DFT results

Ho<sub>2</sub>SnI<sub>2</sub> [R-3m, no. 166] by r²SCAN+rVV10 → sliding energy barrier 1.36 meV/Å², sliding barrier ΔE<sub>slide</sub> (larger value if there are two inequivalent gaps) 1.36 meV/Å²
CaGe<sub>4</sub>O<sub>9</sub> [P321, no. 150] by G₀W₀@r²SCAN → computed difference between the direct and fundamental G0W0 band gaps without excitonic effects 0.06 eV
Ca8N5 [R-3], no spin by r2SCAN meta-GGA → computed bandgap energy 0.00 eV
GdNi<sub>2</sub>Cd [Pmma, no. 51] by r2SCAN meta-GGA → shear elastic modulus 42 GPa, Young's modulus 109 GPa